First-principles data

crystal & case & method & κ$_{Eck}$ at 100 °C for the highest-lying TS & κ$_{Eck}$ at 200 °C for the highest-lying TS & κ$_{Eck}$ at 300 °C for the highest-lying TS & κ$_{Eck}$ at 400 °C for the highest-lying TS \\
\hline
gas-phase reaction Si(CH3)3(OCH3) + cyclo[NHSiH2NHSiH2] → Si(CH3)3(NHSiH2NHSiH2OCH3) & second reactant: a molecular model of a silazane ring of two Si; surface modeled: silicon nitride & ωB97M-V//ωB97X-D3(BJ) & 1 & 1 & 1 & 1 \\
bimolecular gas-phase abstraction step SiH$_3$ + ScBr$_3$ → SiH$_3$Br + ScBr$_2$ & - & ωB97M-V//ωB97X-D3(BJ) & 1 & 1 & 1 & 1 \\
gas-phase ligand exchange via proton transfer WCl$_5$ + HN(CH$_3$)$_2$ → W(N(CH$_3$)$_2$)Cl$_4$ + HCl & - & ωB97M-V//ωB97X-D3(BJ) & 1.3 & 1.2 & 1.1 & 1.1 \\
gas-phase ligand-exchange reaction SiH$_2$Cl$_2$ + SiH$_2$I$_2$ → SiHCl$_2$I + SiH$_3$I & - & ωB97M-V//ωB97X-D3(BJ) & 1 & 1 & 1 & 1 \\
the gas-phase reaction HfI4 + cyclo[NHSiH2NHSiH2] → Hf(cyclo[NSiH2NHSiH2])I3 + HI & second reactant: a molecular model of a silazane ring of two Si; surface modeled: silicon nitride & ωB97M-V//ωB97X-D3(BJ) & 1.1 & 1 & 1 & 1 \\
bimolecular gas-phase abstraction step SiCl$_3$ + BBr$_3$ → SiBrCl$_3$ + BBr$_2$ & - & ωB97M-V//ωB97X-D3(BJ) & 1 & 1 & 1 & 1 \\
the gas-phase ligand exchange RhCl(CO)2 + AlH(CH3)2 → RhH(CO)2 + Al(CH3)2Cl & - & ωB97M-V//ωB97X-D3(BJ) & 1 & 1 & 1 & 1 \\
gas-phase reaction between MoO$_2$Cl$_2$ and BH$_3$ yielding the addition product MoH(O)(BH$_2$O)Cl$_2$ & - & ωB97M-V//ωB97X-D3(BJ) & 1 & 1 & 1 & 1 \\